Calculations on the reaction O-ZnMe* + O3 → O-Zn(OOOMe)* (oxidant's insertion; following O-H* + ZnMe2 → O-ZnMe* + CH4; the grafted Zn is bonded to one O of the surface) on hydroxylated α-cristobalite SiO₂(101) with 4.9 single silanols per nm² (A = 1.63 nm² per surface cell) with HSE06-D3(BJ)//r2SCAN+rVV10 (remark: not checked against measurements; its electronic state is in doubt; the surface has already gained unpaired spins) yield an adsorption energy before reaction (negative if bound) of -0.63 eV.